DFT results

| Crystal | Symmetry | Case | Method | Remark | Result |
|---|---|---|---|---|---|
| monoclinic GaInTe₃ | Cc, #9 | (010) slab, 6.4 Å film | HSE | - | ionization potential (IP) 5.78 eV |
| TaNbN | P21/m | (010) surface, 4.6 Å film | r²SCAN | - | work function φ 3.50 eV |
| monoclinic O₇P₂V | P2₁, #4 | Nb dopant on a vanadium site, 1 in 4 | r²SCAN+rVV10 | - | total spin magnetic moment of the cell 4 μB; largest on-site spin moment 1.225 μB |
| orthorhombic Mo₄Nb | Fmmm, #69 | (010) slab, 4.5 Å film | GGA-PBEsol | - | density of states within about 0.2 eV of the Fermi energy 0.930 states/eV per atom |
| tetragonal Ag₂Pd₅Te | I4mm, #107 | neutral Te-site vacancy, 32-atom cell | r²SCAN | - | density of states within about 0.4 eV of the Fermi energy 0.504 states/eV per atom |
| rhombohedral Ba₂CaSr | R3m, #160 | (112̄0) slab, 8.3 Å film | HSE | - | work function φ 2.39 eV |
| Ru4CoAl5 | P4/mmm | - | MACE-MPA-0 (machine-learned potential) | - | second-order elastic constant C44 117.0 GPa; Poisson's ratio from the Hill-averaged bulk and shear moduli 0.241; polycrystalline P-wave velocity 6.801 km/s; polycrystalline transverse sound velocity 3.972 km/s; θD from the mean sound velocity 554.3 K |
| monoclinic Pd₃SeTe₃ | Cm, #8 | - | HSE06+D3(BJ) | - | calculated Eg 0.00 eV |
| orthorhombic MoPd₂ | Cmcm, #63 | (100) slab, 4.1 Å film | MACE-MPA-0 (machine-learned potential) | - | E_surf 1.82 J/m^2 |
| Fe2P2O7 | C2/m | (010) surface, 12.0 Å film | PET-OMat-S (machine-learned potential) | - | E_surf 0.69 J/m^2 |
| ZnIn2Se4 | P3m1 | - | PET-OMat-S+D3(BJ) (machine-learned potential) | - | bulk modulus B0 42 GPa |
| orthorhombic AgCdSc₂ | Pmma, #51 | - | GGA-PBEsol | - | volume 20.2 Å³/atom |
| triclinic Cd₆HgMgTe₈ | P1, #1 | neutral Te-site vacancy (site 7 of 8), 32-atom cell, from the pure elements | r²SCAN | - | ΔEf 2.91 eV |
| monoclinic Nb₂PdTe₆ | C2/m, #12 | free-standing 2D crystal, 1 layer | optB88-vdW | - | cleavage energy 0.39 J/m^2 |
| FeCoNiAl | F-43m | neutral Al-on-Fe antisite, 32-atom cell, from the pure elements | HSE | doubtful: it includes the strain energy of another functional's geometry | ΔEf -0.79 eV |
| triclinic CdCu₂Ga₂S₆Zn | P1, #1 | - | r²SCAN | - | bulk modulus B0 77 GPa |